DFT results

DFT (r2SCAN) predicts that polar orthorhombic (Pca21) HfO2 with Be on 3.12% of the cation sites and compensating vacancies on 1.56% of the O sites ((001) film at -2% biaxial strain, one quasi-random Hf31BeO63 cell, lowest unconstrained path found for polarization reversal in 32 formula units) (remark: not checked against measurements; the path passes a structure below both polar states) has a ferroelectric switching barrier of 40.6 meV per formula unit.
DFT (PBEsol) predicts that polar orthorhombic HfO2 (space group Pca2_1) with 3.12% of the cations replaced by Ca and 3.12% by Mo (stress-free, one Hf30CaMoO64 SQS, homogeneous ferroelectric reversal, oxygen shifting across the cation planes via the Pbcm phase) (remark: not checked against measurements) has a ferroelectric switching barrier of 159.0 meV per formula unit, a relative energy of the reversed state (initial state = 0, dopants not redistributed) of 0.7 meV per formula unit and a spontaneous polarisation along c, taken as half the switched charge of 68.3 μC/cm².
DFT (r2SCAN) gives wurtzite GaN with Lu on 33.3% of the cation sites ((0001) film at +2% biaxial strain, one quasi-random Ga32Lu16N48 cell, uniform polarization reversal through the layered hexagonal structure) (remark: not checked against measurements) a ferroelectric switching barrier of 255.6 meV per formula unit, a relative energy of the reversed state (initial state = 0, dopants not redistributed) of 1.3 meV per formula unit and a spontaneous polarisation along c, taken as half the switched charge of 100.9 μC/cm².
DFT (r2SCAN) gives wurtzite AlN with Be on 16.7% of the cation sites and Sn on 16.7% of the cation sites (stress-free, one quasi-random Al32Be8Sn8N48 cell, uniform polarization reversal through the layered hexagonal structure) (remark: not checked against measurements) a ferroelectric switching barrier of 297.4 meV per formula unit, a relative energy of the reversed state (initial state = 0, dopants not redistributed) of -2.9 meV per formula unit and a spontaneous polarisation along c, taken as half the switched charge of 133.3 μC/cm².
DFT (r2SCAN) predicts that polar orthorhombic Hf0.5Zr0.5O2 (space group Pca2_1) with 3.12% of the cations replaced by Ba and 3.12% by W (fully relaxed, one Hf15Zr15BaWO64 SQS, lowest unconstrained polarization switching pathway found for 32 f.u.) (remark: not checked against measurements) has a ferroelectric switching barrier of 30.5 meV per formula unit.
DFT (PBEsol) gives polar orthorhombic (Pca21) Hf0.5Zr0.5O2 with Y on 12.5% of the cation sites and W on 6.25% of the cation sites (stress-free, one quasi-random Hf13Zr13Y4W2O64 cell, uniform polarization reversal with oxygen crossing the cation planes, through Pbcm) (remark: not checked against measurements) a ferroelectric switching barrier of 162.5 meV per formula unit, a relative energy of the reversed state (initial state = 0, dopants not redistributed) of 3.0 meV per formula unit and a spontaneous polarisation along c, taken as half the switched charge of 70.4 μC/cm².
DFT (PBEsol) gives wurtzite ZnO with Ca on 8.33% of the cation sites ((0001) film at +2% biaxial strain, one quasi-random Zn44Ca4O48 cell, uniform polarization reversal through the layered hexagonal structure) (remark: not checked against measurements) a ferroelectric switching barrier of 135.1 meV per formula unit, a relative energy of the reversed state (initial state = 0, dopants not redistributed) of -0.1 meV per formula unit and a spontaneous polarisation along c, taken as half the switched charge of 72.4 μC/cm².
DFT (LDA) gives wurtzite AlN with 8.33% Be and 8.33% Zr on the cation sublattice (fully relaxed, one Al40Be4Zr4N48 SQS, uniform switching through the layered hexagonal (P6_3/mmc) structure) (remark: not checked against measurements) a ferroelectric switching barrier of 144.0 meV per formula unit, a relative energy of the reversed state (initial state = 0, dopants not redistributed) of -5.5 meV per formula unit and a spontaneous polarisation along c, taken as half the switched charge of 126.9 μC/cm².
DFT (PBEsol) predicts that wurtzite ZnO doped with 25% Mn on the cation sites (fully relaxed, one Zn36Mn12O48 SQS, uniform switching through the layered hexagonal (P6_3/mmc) structure) (remark: not checked against measurements; an electronic state is unsure; a structure has almost no gap, so the k-mesh may be too coarse) has a ferroelectric switching barrier of 98.4 meV per formula unit and a relative energy of the reversed state (initial state = 0, dopants not redistributed) of -0.1 meV per formula unit.
DFT (r2SCAN) gives ferroelectric orthorhombic ZrO2 (space group Pca21) with 3.12% of the anion sites occupied by S (unclamped Zr32O62S2 supercell, homogeneous polarization inversion via centrosymmetric Pbcm, O shifting across the cation planes) (remark: not checked against measurements) a ferroelectric switching barrier of 96.7 meV per formula unit, a relative energy of the reversed state (initial state = 0, dopants not redistributed) of 0.1 meV per formula unit and a spontaneous polarisation along c, taken as half the switched charge of 59.8 μC/cm².
DFT (r2SCAN) gives w-Al0.75Sc0.25N with 6.25% Zr and 2.08% compensating vacancies on the cation sublattice (film orientation (0001), biaxial strain -1%, one Al32Sc12Zr3N48 SQS, switching path: uniform, via layered hexagonal) (remark: not checked against measurements) a ferroelectric switching barrier of 267.7 meV per formula unit, a relative energy of the reversed state (initial state = 0, dopants not redistributed) of 9.3 meV per formula unit and a spontaneous polarisation along c, taken as half the switched charge of 108.9 μC/cm².
DFT (LDA) predicts that wurtzite AlN with O on 6.25% of the anion sites and compensating vacancies on 2.08% of the cation sites ((0001) film at -2% biaxial strain, Al47N45O3 cell, uniform polarization reversal through the layered hexagonal structure) (remark: not checked against measurements) has a ferroelectric switching barrier of 537.8 meV per formula unit and a relative energy of the reversed state (initial state = 0, dopants not redistributed) of 0.0 meV per formula unit.
DFT (LDA) predicts that polar orthorhombic (Pca21) HfO2 with Ba on 6.25% of the cation sites and compensating vacancies on 3.12% of the O sites ((111)-oriented film at -2% biaxial strain, single Hf30Ba2O62 special quasirandom structure, lowest unconstrained polarization-switching path found for 32 formula units) (remark: not checked against measurements; the path passes a structure below both polar states) has a ferroelectric switching barrier of 17.1 meV per formula unit.
r²SCAN+rVV10 predicts that wurtzite Al0.75Sc0.25N with 8.33% Mg and 8.33% Hf on the cation sublattice (fully relaxed, one Al28Sc12Hf4Mg4N48 SQS, lowest unconstrained polarization switching pathway found for 48 f.u.) (remark: not checked against measurements) has a ferroelectric switching barrier of 45.0 meV per formula unit.
DFT (LDA) gives AlN in the wurtzite structure with 4.17% C and 4.17% O anion substitution (no applied stress, Al48C2N44O2 supercell, polarity inversion in 48 f.u. via the lowest-energy unconstrained route found) (remark: not checked against measurements) a ferroelectric switching barrier of 86.9 meV per formula unit.
DFT (PBEsol) gives polar orthorhombic (Pca21) HfO2 with Sc on 6.25% of the cation sites and compensating vacancies on 1.56% of the O sites ((001)-oriented film at +1% biaxial strain, single Hf30Sc2O63 special quasirandom structure, lowest unconstrained polarization-switching path found for 32 formula units) (remark: not checked against measurements; the path passes a structure below both polar states) a ferroelectric switching barrier of 31.0 meV per formula unit.
r²SCAN+rVV10 gives polar orthorhombic (Pca21) ZrO2 with Mg on 6.25% of the cation sites and compensating vacancies on 3.12% of the O sites ((111) film at 0% biaxial strain, one quasi-random Zr30Mg2O62 cell, uniform polarization reversal with the polar and spacer layers swapping roles) (remark: not checked against measurements) a ferroelectric switching barrier of 29.5 meV per formula unit, a relative energy of the reversed state (initial state = 0, dopants not redistributed) of 25.6 meV per formula unit, a spontaneous polarisation along c, taken as half the switched charge of 43.2 μC/cm² and a spontaneous polarisation normal to the film surface, Ps,⊥ of 25.0 μC/cm².
HSE06 on r²SCAN+rVV10 geometries predicts that wurtzite GaN with Ca on 16.7% of the cation sites and Zr on 16.7% of the cation sites ((0001) film at +2% biaxial strain, one quasi-random Ga32Ca8Zr8N48 cell, lowest unconstrained path found for polarization reversal in 48 formula units) (remark: not checked against measurements) has a ferroelectric switching barrier of 65.3 meV per formula unit.
HSE06 on r²SCAN+rVV10 geometries predicts that polar orthorhombic (Pca21) HfO2 with Ca on 6.25% of the cation sites and compensating vacancies on 3.12% of the O sites ((111) film with εxx = εyy = 0% in the film plane, one Hf30Ca2O62 SQS supercell, homogeneous reversal via space group Pbcm, O atoms traversing the cation planes) (remark: not checked against measurements) has a ferroelectric switching barrier of 178.0 meV per formula unit.
DFT (LDA) predicts that wurtzite GaN with 16.7% Mg and 16.7% Zr on the cation sublattice (film orientation (0001), biaxial strain +2%, one Ga32Mg8Zr8N48 SQS, switching path: uniform, via layered hexagonal) (remark: not checked against measurements) has a ferroelectric switching barrier of 229.7 meV per formula unit, a relative energy of the reversed state (initial state = 0, dopants not redistributed) of -1.3 meV per formula unit and a spontaneous polarisation along c, taken as half the switched charge of 109.6 μC/cm².
HSE06 on r²SCAN+rVV10 geometries predicts that polar orthorhombic (Pca21) HfO2 with Sr on 3.12% of the cation sites and W on 3.12% of the cation sites (stress-free, one quasi-random Hf30SrWO64 cell, uniform polarization reversal through the tetragonal structure) (remark: not checked against measurements; probably an upper bound; the tetragonal structure is distorted) has a ferroelectric switching barrier of 55.1 meV per formula unit.
DFT (r2SCAN) gives polar orthorhombic HfO2 (space group Pca2_1) with 3.12% of the cations replaced by Ba and 3.12% by W (fully relaxed, one Hf30BaWO64 SQS, lowest unconstrained polarization switching pathway found for 32 f.u.) (remark: not checked against measurements) a ferroelectric switching barrier of 42.8 meV per formula unit.
HSE06 on r²SCAN+rVV10 geometries gives polar orthorhombic (Pca21) Hf0.5Zr0.5O2 with Ga on 12.5% of the cation sites and compensating vacancies on 3.12% of the O sites ((001) film at -2% biaxial strain, one quasi-random Hf14Zr14Ga4O62 cell, uniform polarization reversal with the polar and spacer layers swapping roles) (remark: not checked against measurements) a ferroelectric switching barrier of 51.8 meV per formula unit.
r²SCAN+rVV10 predicts that polar orthorhombic (Pca21) HfO2 with Tm on 6.25% of the cation sites and compensating vacancies on 1.56% of the O sites (stress-free, one Hf30Tm2O63 SQS, homogeneous ferroelectric reversal, oxygen shifting across the cation planes via the Pbcm phase) (remark: not checked against measurements) has a ferroelectric switching barrier of 166.0 meV per formula unit, a relative energy of the reversed state (initial state = 0, dopants not redistributed) of 2.8 meV per formula unit and a spontaneous polarisation along c, taken as half the switched charge of 67.2 μC/cm².